1. orthorhombic MgGeN2 (Pna21): r2SCAN+rVV10 mean atomic volume 11.7 Å^3/atom